Computed values

Formula, Space group, Theory, Nearest-neighbour Pd–Ga distance [Å], Nearest-neighbour spacing d(Pd–Pd) [Å], Nearest-neighbour Mg–Pd distance [Å]
tetragonal GaPd14Mg, P4/mmm, DFT (r2SCAN), 2.72, 2.73, 2.74